transition-state theory on optB88-vdW//r²SCAN+rVV10 gives butyl(dimethylamino)dimethylsilane adsorbed on clean Mo(110) (lateral cell area: 1.12 nm²) (remark: not checked against measurements; crowded by its periodic images) an activation energy of non-dissociative desorption at 250 °C (Arrhenius) of 1.49 eV, a log10(k_des/s⁻¹) for molecular desorption at 150 °C of 2.3, a log10(k_des/s⁻¹) for molecular desorption at 250 °C of 5.7, a log10(k_des/s⁻¹) for molecular desorption at 350 °C of 8.0 and a log10(k_des/s⁻¹) for molecular desorption at 450 °C of 9.6.
transition-state theory on rev-vdW-DF2//r²SCAN+rVV10 predicts that TiCl4 adsorbed on a full inhibitor layer of aniline (bound by aniline + OH* → C6H6N* + H2O; 2.7 per nm²) on amorphous TiO₂ with 4.1 OH per 100 Å² of surface (lateral cell area: 1.46 nm²) (remark: not checked against measurements; one patch of a glass that a learned potential made; with estimated vibrations) has an activation energy of non-dissociative desorption at 250 °C (Arrhenius) of 1.53 eV, a log10(k_des/s⁻¹) for molecular desorption at 150 °C of -1.9, a log10(k_des/s⁻¹) for molecular desorption at 250 °C of 1.6 and a log10(k_des/s⁻¹) for molecular desorption at 350 °C of 4.0.
transition-state theory on rev-vdW-DF2//r²SCAN+rVV10 predicts that RuO4 adsorbed on a full inhibitor layer of HCOOH (bound by HCOOH + OH* → CHO2* + H2O; 1.4 per nm²) on methylated amorphous SiO2 (a model of SiOCH), with 2.8 Si-CH3 and 1.4 OH per nm² (1.45 nm² cell) (remark: not checked against measurements; one patch of a glass that a learned potential made; the slab may have a lower form; with estimated vibrations) has an activation energy of non-dissociative desorption at 250 °C (Arrhenius) of 0.28 eV, a log10(k_des/s⁻¹) for molecular desorption at 150 °C of 12.0 and a log10(k_des/s⁻¹) for molecular desorption at 250 °C of 12.7.
transition-state theory on r²SCAN+rVV10 predicts that MoF6 adsorbed on a full inhibitor layer of aniline (bound by aniline → C6H6N* + ½ H2; 2.0 per nm²) on clean W(110) (lateral cell area: 1.48 nm²) (remark: not checked against measurements; with estimated vibrations) has an activation energy of non-dissociative desorption at 400 °C (Arrhenius) of 4.46 eV, a log10 of the pre-exponential factor for molecular desorption in s⁻¹ at 400 °C of 16.6, a log10(k_des/s⁻¹) for molecular desorption at 250 °C of -26.4, a log10(k_des/s⁻¹) for molecular desorption at 400 °C of -16.8 and a log10(k_des/s⁻¹) for molecular desorption at 550 °C of -10.8.
transition-state theory on optB88-vdW//r²SCAN+rVV10 predicts that Mo(CO)6 adsorbed on a full inhibitor layer of butyl(dimethylamino)dimethylsilane (bound by SiMe2(nBu)(NMe2) + H* → SiC6H15* + C2H7N; 2.7 per nm²) on amorphous Al2O3 with 7.2 OH per nm² (1.11 nm² cell) (remark: not checked against measurements; one patch of a glass that a learned potential made; the slab has a lower form; with estimated vibrations) has an activation energy of non-dissociative desorption at 250 °C (Arrhenius) of 0.54 eV, a log10(k_des/s⁻¹) for molecular desorption at 150 °C of 10.0, a log10(k_des/s⁻¹) for molecular desorption at 250 °C of 11.3 and a log10(k_des/s⁻¹) for molecular desorption at 350 °C of 12.1.
transition-state theory on HSE06-D3(BJ)//r²SCAN+rVV10 gives HfCl4 adsorbed on a full inhibitor layer of 3-hexyne (bound by hexyne + H* → C6H11*; 2.5 per nm²) on amorphous HfO₂ with 6.7 OH per 100 Å² of surface (lateral cell area: 1.19 nm²) (remark: not checked against measurements; one patch of a glass that a learned potential made; with estimated vibrations) an activation energy of non-dissociative desorption at 250 °C (Arrhenius) of 1.55 eV, a log10(k_des/s⁻¹) for molecular desorption at 150 °C of -1.1, a log10(k_des/s⁻¹) for molecular desorption at 250 °C of 2.4 and a log10(k_des/s⁻¹) for molecular desorption at 350 °C of 4.8.
transition-state theory on ωB97M-V//r²SCAN+rVV10 gives MoO2Cl2 adsorbed on a full inhibitor layer of HCOOH (bound by HCOOH + NH2* → CHO2* + NH3; 4.3 per nm²), less one molecule per cell, on a-Si₃N₄ slab terminated by NH₂ (4.3 nm⁻²) and NH (4.3 nm⁻²) (lateral cell area: 1.16 nm²) (remark: not checked against measurements; one patch of a glass that a learned potential made; the slab has a lower form; with estimated vibrations) an activation energy of non-dissociative desorption at 400 °C (Arrhenius) of 1.24 eV, a log10(k_des/s⁻¹) for molecular desorption at 250 °C of 4.9, a log10(k_des/s⁻¹) for molecular desorption at 400 °C of 7.6 and a log10(k_des/s⁻¹) for molecular desorption at 550 °C of 9.3.
transition-state theory on optB88-vdW//r²SCAN+rVV10 predicts that MoCl5 adsorbed on a full inhibitor layer of ethanol (bound by EtOH → C2H5O* + ½ H2; 6.7 per nm²), less one molecule per cell, on TiN(100) (clean surface) (lateral cell area: 1.78 nm²) (remark: not checked against measurements; with estimated vibrations) has an activation energy of non-dissociative desorption at 400 °C (Arrhenius) of 2.34 eV, a log10(k_des/s⁻¹) for molecular desorption at 250 °C of -3.3, a log10(k_des/s⁻¹) for molecular desorption at 400 °C of 1.8 and a log10(k_des/s⁻¹) for molecular desorption at 550 °C of 4.9.
transition-state theory on optB88-vdW//r²SCAN+rVV10 gives HfCl4 adsorbed on a full inhibitor layer of benzenethiol (bound by PhSH → C6H5* + S* + ½ H2; 1.9 per nm²) on clean Ru(0001) (lateral cell area: 1.57 nm²) (remark: not checked against measurements; the inhibitors move aside, over an unknown barrier; with estimated vibrations) an activation energy of non-dissociative desorption at 250 °C (Arrhenius) of 0.72 eV, a log10(k_des/s⁻¹) for molecular desorption at 150 °C of 9.0, a log10(k_des/s⁻¹) for molecular desorption at 250 °C of 10.6 and a log10(k_des/s⁻¹) for molecular desorption at 350 °C of 11.7.